Calculated properties

According to rVV10, V2Pt3Se5Te5 in No. 8 has an average volume per atom of 24.2 Å³/atom.